- monoclinic Y₂VO₅ (C2/c): r2SCAN+U average volume per atom 14.0 Å^3/atom
- monoclinic BaSr₃In (P2₁/c): r2SCAN average volume per atom 49.5 Å^3/atom
- Pt₀.₂₅Rh₀.₇₅ (Fm3̄m), randomly substituted solid solution: r2SCAN average volume per atom 14.1 Å^3/atom
- Cu₁.₅Au₀.₅O (Pn3̄m), randomly substituted solid solution: r2SCAN average volume per atom 13.9 Å^3/atom
- NiPt3Se8 (R-3m): r2SCAN+rVV10 average volume per atom 21.8 Å^3/atom
- Ti₅Si₂C₃ MAX phase: r2SCAN average volume per atom 12.3 Å^3/atom
- orthorhombic ScPtZn (Cmcm): r2SCAN average volume per atom 17.1 Å^3/atom
- Rh₀.₇₅Hf₀.₂₅Sn (P2₁3), randomly substituted solid solution: r2SCAN average volume per atom 18.9 Å^3/atom
- Zn0.867Pd0.133S (F-43m), random alloy: r2SCAN average volume per atom 19.4 Å^3/atom
- GaN₀.₉₆₄As₀.₀₃₆ (F4̄3m), randomly substituted solid solution: r2SCAN average volume per atom 11.7 Å^3/atom
- In₀.₇₅₄Al₀.₂₄₆P (F4̄3m), randomly substituted solid solution: r2SCAN+rVV10 average volume per atom 24.1 Å^3/atom
- Si₀.₈₉₁Ge₀.₁₀₉ (Fd3̄m), randomly substituted solid solution: r2SCAN average volume per atom 20.4 Å^3/atom
- Mn₀.₅Y₀.₅CoGe (Pnma), randomly substituted solid solution: r2SCAN average volume per atom 15.6 Å^3/atom
- tetragonal Ca₄Bi₂O (I4/mmm): r2SCAN+rVV10 average volume per atom 26.1 Å^3/atom
- Zr0.938Co0.062O2 (P21/c), random alloy: r2SCAN average volume per atom 11.7 Å^3/atom
- monoclinic In₂Cr₃O₈ (C2/m): r2SCAN average volume per atom 11.1 Å^3/atom
- tetragonal CuIn₂AsSe₂ (I4̄m2): r2SCAN+rVV10 average volume per atom 25.5 Å^3/atom
- Ga₀.₅In₀.₅TaO₄ (P2/c), randomly substituted solid solution: r2SCAN average volume per atom 11.3 Å^3/atom
- tetragonal BaCoGe (P4/nmm): r2SCAN+rVV10 average volume per atom 27.8 Å^3/atom
- Pb0.875Cr0.125S (Fm-3m), random alloy: r2SCAN+rVV10 average volume per atom 25.2 Å^3/atom
- Sr0.75Ca0.25Ta2O6 (Pnma), random alloy: r2SCAN average volume per atom 13.0 Å^3/atom
- GaP₀.₆₃₆As₀.₃₆₄ (F4̄3m), randomly substituted solid solution: r2SCAN average volume per atom 21.1 Å^3/atom
- Nb0.25Mo0.75Pt (Pmma), random alloy: r2SCAN average volume per atom 15.4 Å^3/atom
- Y₀.₇₅Gd₁.₂₅O₃ (Ia3̄), randomly substituted solid solution: r2SCAN average volume per atom 15.4 Å^3/atom